Compound	Case	Functional	Remark	⁷³Ge Fermi contact hyperfine interaction [MHz]	⁷³Ge anisotropic hf coupling A_aniso (A∥ = A_iso + 2A_aniso) [MHz]
diamond-cubic Ge	(F_i–v_Ge) defect complex, at the measured lattice, charge 0, spin 1/2, about Cs symmetry, nucleus: Ge with 3 Ge at 2.43 to 2.46 Å and 1 F at 2.80 Å, with the most spin	PBEsol on HSE06 geometries	sensitive to the k-mesh; the isotropic part lacks core polarization	-155	-17.6